Simulation summary

Compound & Space group & Case & Functional & Remark & max. atomic spin moment m$_{s}$ [μ_B] \\
\hline
Mn2Ge2Se2TeS & Pm & - & rVV10 & not the ground state & 4.301 \\
Fe1 K2 O3 Rb1 & No. 12 & - & PBE+U & - & 4.120 \\
Al1 O4 V2 & No. 141 & - & PBEsol & - & 1.911 \\
chromium silicon telluride & - & free-standing 2D crystal & RPBE & - & 2.832 \\